Simulation summary

* spinel manganese thiochromite, calculated at 600 K: r2SCAN lattice thermal conductivity 8.4 W/(m K), isotopically pure lattice thermal conductivity 8.5 W/(m K), lattice thermal conductivity in 100 nm grains 4.9 W/(m K), lattice thermal diffusivity 3.9 mm²/s, isochoric heat capacity 2.18 MJ/(m³ K), heat capacity weighted anharmonic linewidth percent of frequency 1.3
* Lu(SeO₃)F in P2₁/c: r2SCAN strongest infrared line 746 cm-1, strongest infrared line's intensity 598 km/mol, total infrared intensity 3251 km/mol, highest polar longitudinal frequency 872 cm-1